a-InGaZnO₄ model prepared by cooling at 270 K/ps, In atom (with a share of the trapped electrons; neighbours O at 2.15, 2.20, 2.20 and 2.24 Å; nearest metal Zn at 2.83 Å; 1.75 Å from the defect) at an O vacancy (charge 0; the missing O was bonded to 1 In and 2 Zn; nearest metals Zn at 1.4 Å, In at 1.7 Å, Zn at 1.8 Å, In at 3.2 Å and Zn at 3.5 Å) by r²SCAN (remark: such values missed their lab check, which had only other elements; a learned potential made the glass; the structure isn't a minimum in HSE06) -> quadrupole coupling C_Q of ¹¹⁵In 158 MHz, field-gradient asymmetry η 0.55